DFT results

## Mn₃Al(110) (Fm-3m), t_film = 4.0 Å
LDA results
remark: not the ground state; doubtful
magnetic moment: 0.67 μB/atom